formula; space group; case; functional; remark; result
gaseous HfFCl3; -; name: trichlorofluorohafnium; binary-encounter-Bethe (BEB) theory on G0W0 levels//ωB97X-D3(BJ); not checked against measurements; "electron-impact ionisation rate coefficient for Maxwellian electrons at kT = 2 eV 1.8e-16 m³/s; electron-impact ionisation rate coefficient for Maxwellian electrons at kT = 3 eV 2e-15 m³/s; electron-impact ionisation rate coefficient for Maxwellian electrons at kT = 5 eV 1.6e-14 m³/s; electron-impact ionisation rate coefficient for Maxwellian electrons at kT = 10 eV 9.5e-14 m³/s"
gas-phase abstraction Sc(Me-amd)3 + H → Sc(CH3NC(CH3)NCH2)(Me-amd)2 + H2; -; Me-amd: N,N'-dimethylacetamidinate; ωB97M-V//ωB97X-D3(BJ); -; "transmission coefficient κ (Eckart tunneling, highest TS, 100 °C) 1.5; transmission coefficient κ (Eckart tunneling, highest TS, 200 °C) 1.3; transmission coefficient κ (Eckart tunneling, highest TS, 300 °C) 1.2; transmission coefficient κ (Eckart tunneling, highest TS, 400 °C) 1.1"
CH3CH(CH2)CH3 adsorbed on Al/Cu-terminated η2-CuAl(001) (axes b < c < a); -; -; r2SCAN+rVV10//rev-vdW-DF2; the same calculation in rev-vdW-DF2 missed its lab check; formation energy ΔEf with respect to gaseous CH4 and H2 2.00 eV
non-crystalline In–Ga–Zn oxide with [In]:[Ga]:[Zn] = 5:1:6; -; "O atom (bonded to 1 In, 1 Ga and 2 Zn; to 1 Ga and 2 Zn without the defect; 2.94 Å from the defect) at interstitial H (charge -1; as H on metal; nearest metals Zn at 1.6 Å, In at 2.0 Å, Zn at 2.4 Å, Zn at 2.6 Å and Zn at 3.2 Å)"; HSE06 on r2SCAN geometries; "such values missed their lab check; a learned potential made the glass; usually not the lowest form at this charge; includes a lasting rearrangement of the glass"; ¹⁷O quadrupolar coupling constant C_Q 2.40 MHz
β-ZrF4(-111); -; reaction Zr* + 4 F* + 2 HNMe2(g) → Zr vacancy + ZrF2(NMe2)2(g) + 2 HF(g) at a top Zr atom (originally bonded to 6 F), 1.80 nm² cell; rev-vdW-DF2//r2SCAN+rVV10; r2SCAN+rVV10 missed its lab check on which materials etch; overall reaction energy per atom removed 4.25 eV
amorphous indium-zinc oxide (1:2 In:Zn); -; In atom (bonded to 6 O at 2.18 to 2.29 Å), quenched, defect-free, sample ID 6; LAK on r2SCAN geometries; "such values missed their lab check, which had only other elements; a learned potential made the glass"; indium-115 quadrupolar coupling C_Q -146 MHz
1T-HfS2; P-3m1; Bi_S; HSE06; -; "d_min(Bi–Hf), q = +1 3.16 Å; off-center distance of the Bi dopant, charge state +1 0.61 Å; d_min(Bi–Hf), q = 0 3.00 Å; off-center distance of the Bi dopant, charge state 0 0.53 Å; d_min(Bi–Hf), q = -1 2.88 Å; off-center distance of the Bi dopant, charge state -1 0.49 Å"
β-ZrF4(100) bearing one additional ZrF4 unit; -; ligand transfer F* + AlCl3 → Cl* + AlFCl2, which hands Cl to the added Zr atom (originally bonded to 6 F), surface unit cell of 1.54 nm²; r2SCAN+rVV10; -; "chlorine-zirconium distance in the transition-state geometry, for the bond that forms 2.58 Å; aluminum-fluorine distance in the transition-state geometry, for the bond that forms 1.93 Å; r(Al-Cl) at the TS, bond broken 2.37 Å; F-Zr distance at the transition state, a bond that the reaction breaks, shorter of two 2.16 Å; F–Zr distance at the saddle point, longer of two bonds broken by the reaction 2.39 Å; lower bound on the magnitude of the transition-state imaginary frequency 101 1/cm"
wurtzite AlN; P63mc; C on N's site next to Ti on Al's site, charge +1, spin 1/2, about C3v symmetry, nucleus: Al with 4 N at 1.89 to 1.90 Å, 4.32 Å from the atom with the most spin, mean of 6 alike; r2SCAN on HSE06 geometries; the sign means little, as η is near 1; ²⁷Al CQ 1.21 MHz
cassiterite (SnO2); -; Ga_Sn–In_Sn, charge -1, spin 1/2, about Cs symmetry, nucleus: Sn with 6 O at 2.05 to 2.09 Å, 3.61 Å from the atom with the most spin; DD-PBE0 on HSE06 geometries; the isotropic part lacks core polarization; "¹¹⁹Sn isotropic hyperfine parameter 16.3 MHz; anisotropic ¹¹⁹Sn hyperfine coupling constant b (A∥ = a + 2b) -0.46 MHz"
Zn(C2H5)2 adsorbed on the clean (110) surface of RuO2; -; molecular adsorption, coverage 0.85 nm⁻²; r2SCAN+rVV10; "the slab's magnetism is unchecked; the slab's magnetism is probably much exaggerated; at best metastable, as a reacted form is lower in r2SCAN+rVV10"; "shortest Zn-Ru bond length between adsorbate and surface 2.64 Å; largest change in zinc-carbon bond length on adsorption 0.049 Å"
β-Si3N4(0001) with 6.0 NH2 and 6.0 NH per nm²; -; "band of the Si-N stretch of NH2 bonded to Si (mixed with the motion of the slab's own bonds; 3 modes per cell) at the reacting site after the step N-H* + SiMe3(NMe2) → N-SiMe2(NMe2)* + CH4, 1.5 nm² cell"; r2SCAN+rVV10; "not checked against measurements; the product may have lower forms"; IR intensity per cell with the field normal to the surface 52 km/mol
Pca2_1 Hf0.5Zr0.5O2 (001) slab in vacuum (6 cation layers); -; polar axis ∥ c, Hf–Zr alternating planes, 1×2 cell, 2(OH⁻ on +P face + H⁺ on −P face), 2 Sc on Hf and 1 V_O per 53 Å² cell, dopants away from both surfaces in the middle layers; LDA on r2SCAN+rVV10 geometries; "not checked against measurements; includes a rearrangement of a face; sensitive to the arrangement of H; its sign can depend on which middle layer the dopants took"; doping-induced change in the vacuum level difference (positive polar surface minus negative polar surface) -1.20 eV
SiC; F-43m; under [100] uniaxial compressive stress; r2SCAN; -; "[010] lateral strain at a longitudinal compressive strain of 0.8% 0.2 %; [010] lateral strain at a longitudinal compressive strain of 2% 0.5 %; [010] lateral strain at a longitudinal compressive strain of 4% 1.1 %; [010] lateral strain at a longitudinal compressive strain of 6% 1.7 %; [010] lateral strain at a longitudinal compressive strain of 8% 2.4 %; [010] lateral strain at a longitudinal compressive strain of 10% 3.1 %"
non-crystalline In–Ga–Zn oxide with [In]:[Ga]:[Zn] = 3:1:1; -; hydroxyl's O at an O vacancy holding two H (charge +2); HSE06 on r2SCAN geometries; "such values missed their lab check; a learned potential made the glass; some sites include a lasting rearrangement of the glass"; "mean absolute nuclear quadrupole coupling constant C_Q of oxygen-17 across 8 sites 5.40 MHz; smallest absolute ¹⁷O quadrupole coupling constant C_Q among 8 sites 3.57 MHz; largest absolute ¹⁷O quadrupole coupling constant C_Q among 8 sites 6.65 MHz; 1σ scatter of absolute ¹⁷O C_Q values over 8 sites 0.97 MHz"
tantalum phosphide TaP; I41md; unsupported 1.14-nm-thick nanosheet with (001) faces, made, asymmetric slab of 8 atomic layers, ordered F adlayer (9 atoms/nm²) on the Ta-terminated top surface, 300 K, transport along the lower-conductivity in-plane <100> direction; RPBE on rescaled r2SCAN geometries; not checked against measurements; "ballistic conductance per unit width at E − EF = -0.2 eV 4.69 G₀/nm; ballistic conductance per unit width at E − EF = -0.1 eV 4.09 G₀/nm; ballistic conductance per unit width at E − EF = +0.1 eV 2.37 G₀/nm; ballistic conductance per unit width at E − EF = +0.2 eV 1.62 G₀/nm"
adsorbate-free Al (111) facet; -; "surface Al atom (bonded to 6 Al, and to 2 O of the adsorbate; 0.4 Å above the adsorbate-free surface's top heavy atom) beside reacted H2O2 (split into H2O (on Al) and O (on Al)), surface concentration Γ = 0.91 nm⁻²"; r2SCAN on r2SCAN+rVV10 geometries; other products may be lower; "ground-state Bader charge of Al 1.07 e; QTAIM charge of Al in the presence of the core hole, including the hole's charge 0.12 e"
cubic diamond (C); -; Cd_C, charge -1, spin 1/2, about C3v symmetry, nucleus: C with 4 C at 1.52 to 1.55 Å, 2.29 Å from the atom with the most spin, mean of 3 alike; PBEsol on HSE06 geometries; a mean over unlike nuclei or directions; "¹³C isotropic hyperfine parameter a_iso 25.4 MHz; anisotropic ¹³C HFC A_aniso (A∥ = A_iso + 2A_aniso) 3.50 MHz; atomic spin population (Voronoi partitioning) 0.028 electrons"
low-density amorphous structure of InGaZnO4 at 5.53 grams per cubic centimetre; -; "In atom (bonded to 5 O; to 6 O without the defect; 2.43 Å from the defect) at an O vacancy holding two H (charge 0; as two H on metals; the missing O was bonded to 3 In and 1 Ga; nearest metals Ga at 1.9 Å, In at 2.3 Å, In at 2.4 Å, In at 2.8 Å and Zn at 3.3 Å)"; HSE06 on r2SCAN geometries; "such values missed their lab check, which had only other elements; a learned potential made the glass; includes a lasting rearrangement of the glass"; indium-115 quadrupolar coupling C_Q -278 MHz
zinc-blende GaAs; F-43m; Pb on Ga's site, charge +1; HSE06 (partly with r2SCAN force constants) + T-matrix; "not checked against measurements; the defect's scattering is probably a little low; a charged defect's resonance can depend on the cell's size; from a small supercell, whose images affect the defect strongly"; ν_res, lowest resonant scattering frequency of phonons, sharp or broad, from phase shifts 1.7 THz
non-crystalline In–Ga–Zn oxide with [In]:[Ga]:[Zn] = 1:1:2; -; "In atom (neighbours O at 2.08, 2.12, 2.16 and 2.19 Å; nearest metal Zn at 3.30 Å; 2.06 Å from the defect) at an O vacancy with one H 4.3 Å away (charge 0; as H on metal; the missing O was bonded to 2 In and 2 Zn; the metals nearest to the vacant site are Zn at 1.9 Å, In at 2.1 Å, Zn at 2.2 Å, Zn at 2.6 Å and Zn at 3.2 Å)"; HSE06 on r2SCAN geometries; "not checked against measurements; a learned potential made the glass; it may ionize in a larger cell; this method's Ga and In couplings were 30 to 70% too small in two measured radicals; the isotropic part lacks core polarization; this form is never the stable one in HSE06"; "Fermi contact term for ¹¹⁵In 1451 MHz; principal value of A(¹¹⁵In) with the smallest magnitude 1417 MHz; second-strongest principal hyperfine coupling to the indium-115 nucleus 1418 MHz; ¹¹⁵In hyperfine coupling tensor principal component (largest in magnitude) 1518 MHz"
gallium antimonide GaSb; -; Ga_Sb–V_Sb, ground-state structure at each charge state q; HSE06; "a charge isn't stable at this strain; not checked against measurements"; "(0/-1) transition level above the valence band maximum under -2% biaxial (001) in-plane strain, for the lowest-energy orientation -0.068 eV; (0/-1) transition level above the valence band maximum under +2% biaxial (001) in-plane strain, for the lowest-energy orientation -0.104 eV; Fermi level above EV at which the stable charge state changes between 0 and -1, for the lowest-energy defect orientation at -1% strain under uniaxial stress along [110] -0.041 eV; Fermi level above EV at which the stable charge state changes between 0 and -1, for the lowest-energy defect orientation at +1% strain under uniaxial stress along [110] -0.011 eV"
the aqueous cleavage of the Hf-N bond of HfF3-NH2 (a cluster model of the oxidised surface of a nitride of Hf) by F⁻; -; 3 further explicit waters, etchant at 1 mol/L, a path on which the metal first binds the new group; ωB97M-V/C-PCM//B3LYP-D4; "this method missed its lab check; includes the metal's uptake of water; the metal may hold too few waters"; "relative Gibbs energy of the pre-reactive complex (25 °C, separated reactants as zero) -192.4 kJ mol⁻¹; Gibbs energy of activation Δ‡G for TS1 measured from the isolated reactants (formation of the Hf-F bond, 25 °C) -158.2 kJ mol⁻¹; ΔG of the intermediate vs. separated reactants (bond intact, new ligand other than H2O on the metal, 25 °C) -231.5 kJ mol⁻¹; ΔG‡(TS2) with respect to the separated reactants for Hf–N bond scission at 25 °C -181.4 kJ mol⁻¹; Gibbs energy ΔG of the post-reactive complex relative to the reactants at infinite separation (25 °C) -229.0 kJ mol⁻¹"
Si; -; Ga_Si–S_Si, net spin moment: 0 μB for charge +1, 1 μB for charge 0; DD-r2SCAN; -; "(1+/0) donor level above the valence band 0.90 eV; (1+/0) donor level below the conduction band 0.25 eV"
Ag diffusion along the coincidence interface of Cu(111) with Ta-terminated trigonal Ta2N(0001); -; matched at 13:9 surface cells, rotated by 13.9°, Ta2N strained by -1.2% and -1.2%; r2SCAN; "this method missed its lab check; an idealized interface"; "activation energy for diffusion along [-101] (including any defect formation energy) 1.65 eV; activation energy for diffusion along [1-21] (including any defect formation energy) 1.65 eV; change in diffusion activation energy from bulk to boundary (direction of lowest activation energy) -0.15 eV; activation energy of the triple product sδD_gb minus that of bulk diffusion (easiest direction) -0.31 eV"
gaseous InMe2(CH2SiMe3); -; name: dimethyl(trimethylsilylmethyl)indium; G0W0@ωB97X-D3(BJ)//ωB97X-D3(BJ); not checked against measurements; "binding energy of occupied level 8, counted from the highest, with levels of like energy grouped 14.2 eV; binding energy of occupied level 9, counted from the highest, with levels of like energy grouped 14.5 eV; binding energy of occupied level 10, counted from the highest, with levels of like energy grouped 15.4 eV; binding energy of occupied level 11, counted from the highest, with levels of like energy grouped 20.7 eV; binding energy of occupied level 12, counted from the highest, with levels of like energy grouped 21.3 eV; binding energy of occupied level 13, counted from the highest, with levels of like energy grouped 22.0 eV"
amorphous Ga-Zn oxide (Ga:Zn = 2:1); -; "Ga atom (bonded to 5 O; to 4 O without the defect; 2.49 Å from the defect) at interstitial H (charge -1; as a hydroxyl; nearest metals Ga at 2.5 Å, Ga at 2.5 Å, Ga at 2.6 Å, Ga at 3.0 Å and Ga at 3.1 Å)"; HSE06 on r2SCAN geometries; "such values missed their lab check; a learned potential made the glass; metals trap two of the electrons; includes a lasting rearrangement of the glass; the sign means little, as η is near 1"; ⁷¹Ga C_Q 9.1 MHz
gas-phase abstraction Ru(Me-amd)2(CO)2 + CH3 → Ru(CH3NC(CH2)NCH3)(Me-amd)(CO)2 + CH4; -; Me-amd: N,N'-dimethylacetamidinate; PBE0-D3(BJ)//ωB97X-D3(BJ); the same calculation in ωB97M-V missed its lab check on transition metals' reaction enthalpies; H(products) − H(reactants) at 298 K -42.9 kJ mol⁻¹
NH2OH + SiH(SiH3)2(OSiH3) → Si(ONH2)(SiH3)2(OSiH3) + H2 (in water); -; 1 M undissociated species in pure water, implicit solvent only; ωB97M-V/SMD//B3LYP-D4; checked against only a few measurements; "ΔG at 25 °C -66.4 kJ mol⁻¹; Eel(products) − Eel(reactants) -66.1 kJ mol⁻¹"
m-HfO2; -; Al_Hf–Ba_Hf, ground-state structure at each charge state q; HSE06; not checked against measurements; "shift of the defect formation energy on -1.5% hydrostatic volume change, q = -3, Fermi level pinned at the valence band maximum 322 meV; shift of the defect formation energy on +1.5% hydrostatic volume change, q = -3, Fermi level pinned at the valence band maximum -282 meV; formation energy at -2% (001) biaxial strain relative to the unstrained crystal, charge state -3, Fermi level at the valence band maximum 645 meV; formation energy at +2% (001) biaxial strain relative to the unstrained crystal, charge state -3, Fermi level at the valence band maximum -587 meV; formation energy relative to the unstrained crystal at -1% strain under [100] uniaxial stress, charge -3, Fermi energy at the valence band edge 212 meV; formation energy relative to the unstrained crystal at +1% strain under [100] uniaxial stress, charge -3, Fermi energy at the valence band edge -218 meV"
defective α-AlF3(01-12) surface with one AlF3 added as an ad-unit; -; "ligand transfer F* + Al(CH3)3 → CH3* + AlF(CH3)2, which hands CH3 to the added Al atom (originally bonded to 5 F; already with 2 CH3 in place of as many F), surface unit cell of 1.92 nm²"; HSE06-D3(BJ)//r2SCAN+rVV10; not checked against measurements; "binding energy of the reactant on the surface before reaction (negative if bound) -1.90 eV; E_rxn for the most stable form of the surface found, isolated reactants to isolated products 0.81 eV"
WS2, 6 layers, stacked AbA BcB CaC BcB CaC AbA; -; stacking sequence read from the bottom up, capital letters denote anions; r2SCAN+rVV10; not checked against measurements; "CBM weight on layer 5 from the bottom 11 %; CBM weight on layer 6 from the bottom 2 %"